Compound; Space group; Functional; Result
Rb2CdGeSe4; I-42m; r2SCAN+rVV10; magnetic moment 0.00 μ_B/atom
BaFe3O6; C2/m; r2SCAN+U; average volume per atom 14.5 Å^3/atom
LiAuS; P4_2/ncm; PBE; magnetic moment 0.00 μ_B/atom
iron metagermanate clinopyroxene; -; r2SCAN; "ρ 5.18 g/cm3; decomposition energy (negative if stable) 65 meV per atom; energy of cohesion 5.02 eV atom⁻¹"